[DFT-r2SCAN] tetragonal GdMnFeGe₂ in I4̄m2: mean atomic volume = 17.5 Å³ per atom
[DFT-r2SCAN] hexagonal Zr₃Ti₃Ge₂P in P6̄2m: mean atomic volume = 17.5 Å³ per atom